Calculated properties

transition-state theory on ωB97M-V//r²SCAN+rVV10 with a CCSD(T) cluster correction gives the reaction O-SiH(NMe2)2* + H → O-Si(NMe2)2* + H2 (hydrogen abstraction by a radical; following O-H* + SiH(NMe2)3 → O-SiH(NMe2)2* + HNMe2; the grafted Si is bonded to one O of the surface) on α-cristobalite SiO2(101) with 4.9 single silanols per nm² (1.63 nm² cell) (remark: not checked against measurements) a log rate (base 10, s⁻¹ per free site) with the gas at 1 Torr as the initial state, at 100 °C of 3.2, a log rate (base 10, s⁻¹ per free site) with the gas at 1 Torr as the initial state, at 200 °C of 3.7, a log rate (base 10, s⁻¹ per free site) with the gas at 1 Torr as the initial state, at 300 °C of 4.1 and a log rate (base 10, s⁻¹ per free site) with the gas at 1 Torr as the initial state, at 400 °C of 4.4.
r2SCAN meta-GGA gives an O atom (bonded to 3 In and 1 Zn; 3.40 Å from the defect) at interstitial H (charge -1; as a hydroxyl; nearest metals Zn at 2.3 Å, In at 2.5 Å, In at 2.6 Å, In at 3.0 Å and Ga at 3.5 Å) in amorphous InGaZnO4 of low density (5.53 g/cm³) (remark: such values missed their lab check; a learned potential made the glass; metals trap two of the electrons, and in HSE06 such forms are almost never as stable as charge +1; includes a lasting rearrangement of the glass) a ¹⁷O quadrupolar coupling constant C_Q of -2.43 MHz and an EFG asymmetry parameter η of 0.54.
transition-state theory on HSE06-D3(BJ)//r²SCAN+rVV10 predicts that the reaction Hf(NEtMe)4 → HfC12H32N4(H)* (in which the surface's O-H bond parts, with what it took from the surface in brackets; Hf(NEtMe)4 = tetrakis(ethylmethylamido)hafnium) at a full inhibitor layer of bis(dimethylamino)dimethylsilane (bound by SiMe2(NMe2)2 + H* → SiC4H12N* + C2H7N; 1.7 per nm²) on amorphous HfO2 with 6.7 OH per nm² (1.19 nm² cell, gas at 10 Pa) (remark: not checked against measurements; a product has no bond to the surface, and might desorb; one patch of a glass that a learned potential made; the product can fall back, so it assumes a further step that takes 1 s; with estimated vibrations) has a log10(r_net / s⁻¹) per site at 150 °C, competing reactions neglected of -11.4, a log10(r_net / s⁻¹) per site at 250 °C, competing reactions neglected of -13.1 and a log10(r_net / s⁻¹) per site at 350 °C, competing reactions neglected of -14.3.
rev-vdW-DF2//r²SCAN+rVV10 gives H2O adsorbed on a full inhibitor layer of methoxytrimethylsilane (bound by SiMe3(OMe) → SiC4H11O* + ½ H2; 2.5 per nm²) on clean (0001) facet of Ru (simulation cell cross-section 1.57 nm²) (remark: r2SCAN+rVV10 missed its lab check on layers' densities and losses; includes a rearrangement of the surface; some of the layer's molecules broke further as it was packed) a molecular adsorption energy (negative if bound) of -0.38 eV.
PBEsol + Landauer transport gives the fcc Cu(111) / Y-terminated C15 Al2Y(111) junction (lower crystal first, 19:4 ratio of surface cells, max. strain 0.4%, 23° between close-packed directions of adjacent crystals) (remark: the same calculation in r2SCAN missed its lab check on sharp joins of pure metals; an idealized interface) an areal resistance of 1.63 fΩ m², a R̄ (incident from bottom Cu) of 72.2 %, a R̄ for electrons incident from the upper Al₂Y of 29.0 % and a Landauer conductance per unit cross-sectional area of 0.3093 ×10¹⁵ S/m².
r2SCAN meta-GGA predicts that C on Si's site next to interstitial N in diamond cubic Si (space group Fd-3m) (in its lowest form at each charge) has a (0/-) charge transition level above the VBM of 0.68 eV, a dε(0/-1)/dP, referenced to the VBM of 33 meV/GPa and a pressure coefficient of EC − ε(0/-1) of -51 meV/GPa.
r²SCAN+rVV10 gives the reaction Al-O + CH3OH → Al-OCH3 + H-O of one molecule with one Al-O bond in a-Al₂O₃ (for one 1.81 Å Al–O linkage taken as typical, its attacked Al having 4 bonds to O and its outgoing O bridging 4 Al at 105°, 106° and 109° to the linkage) (remark: this method missed its lab check on reaction energies; a learned potential made the glass; other bonds change too; the search is unsure in glasses with a metal; includes a lasting rearrangement of the glass) a ΔE_rxn (vs. free molecule + empty glass, negative = favourable) of 4.13 eV.
r²SCAN+rVV10 predicts that orthorhombic Pca2₁ ZrO₂ (stress-free, uniform polarization reversal with oxygen crossing the cation planes, through Pbcm) (remark: this method missed its lab check; real films switch at far lower fields) has an intrinsic coercive field for forward switching, from the steepest slope of the energy path of 13.6 MV/cm and an intrinsic coercive field from the maximum slope of the switching path, backward of 13.6 MV/cm.